hybrid DFT (HSE06) run on In4GaP2As3 (space group C2), cadmium replacing indium (next to 3 As and 1 P), on 1 of 12 sublattice sites (remark: doubtful: it includes the strain energy of another functional's geometry) finished: substitution energy = 1.27 eV
PET-OMAD-S (machine-learned potential) run on ordered KI0.75Cl0.25 (space group Pm-3m) finished: transverse speed of sound in a polycrystal = 1.476 km/s, elastic Debye temperature = 143.1 K
hybrid DFT (HSE06) run on MgCdSTe(11-20) surface (space group R3m), d_slab = 10.8 Å finished: calculated smallest direct gap = 2.248 eV
MACE-MPA-0 (machine-learned potential) run on Ti3CoAl8 (space group P2/m), neutral vacancy on the aluminum sublattice (site 4 of 5), 24-atom supercell, referenced to the pure elements finished: defect formation energy = 2.13 eV
DFT (r2SCAN) run on HfZrN2O(100) surface (space group I4mm), d_slab = 8.0 Å finished: surface energy = 1.19 J/m²
MACE-MPA-0 (machine-learned potential) run on VW4Si3(101) surface (space group I4/mcm), d_slab = 4.3 Å finished: surface energy = 2.06 J/m²
DFT (PBEsol) run on Hf2Zn3In (space group Fmmm), neutral vacancy on the hafnium sublattice (next to 2 Hf, 2 In and 10 Zn), 36-site supercell finished: density of states within about 0.4 eV of the Fermi level = 0.511 states/eV per atom
DFT (PBEsol) run on GdScGe(100) surface (space group I4/mmm), d_slab = 4.2 Å finished: work function = 3.09 eV